When polar o-Hf₀.₅Zr₀.₅O₂ with 3.12% of the cations replaced by Sr and 1.56% of the O sites left vacant as compensation ((001) film, biaxial strain ε = +3%, one quasi-random cation arrangement in a Zr₁₆Hf₁₅SrO₆₃ cell) is calculated with PBEsol (remark: not checked against measurements), the direction-averaged clamped-strain static permittivity is 29.5, the static relative permittivity ε_r along the film normal at constant strain is 30.7, the direction-averaged optical permittivity is 5.24, the static k value along the long a-axis at fixed strain is 23.3, the κ along b (static, fixed strain) is 34.7 and the static k value along the polar c axis at fixed strain is 30.7.